When Hf6BSb2 (space group P-62m) (partner: Mg(0001)) is calculated with r2SCAN+rVV10, the DFT (r2SCAN+rVV10) work of adhesion to the magnesium (0001) surface is 2.06 J m⁻² and the wetting ratio W_ad/2γ with Mg(0001) (r²SCAN+rVV10) is 1.46.

We ran r2SCAN+rVV10 on YTaN2 (space group P63/mmc) (partner: Mg(0001)) and found that its DFT (r2SCAN+rVV10) work of adhesion to the magnesium (0001) surface is 1.42 J m⁻², its wetting ratio W_ad/2γ with Mg(0001) (r²SCAN+rVV10) is 1.00 and its r2SCAN+rVV10 interfacial energy with Mg(0001) is 2.14 J m⁻².